DFT results

rev-vdW-DF2 run on the reaction MoNF5* → MoF5* + N* on Mo/N-terminated β-Mo2N(001) finished: Mo–N distance in the transition state, breaking bond = 2.46 Å, abs(ν_imag) at the TS, rigid slab = 65 cm-1, net charge on the adsorbate at the saddle point (Bader partitioning) = -2.42 e, ZPE correction to Ea,fwd = -0.02 eV